Computed values

Within r2SCAN+rVV10 with HSE06 band edges, Rh incorporated on the Mg sublattice in ordered Mg0.75Cd0.25Te (P-43m) (alloy with an ordered atomic arrangement) is found to have a zero phonon line (hole capture at charge -1) of 1.90 eV, a relaxation energy (hole capture at charge -1) of 0.31 eV, a mean phonon energy (hole capture at charge -1) of 17 meV, a lower bound on the Huang Rhys factor (hole capture at charge -1) of 18.4, a classical barrier to nonradiative capture (hole capture at charge -1) of 2.06 eV and an emission width at 300 K (hole capture at charge -1) of 0.30 eV.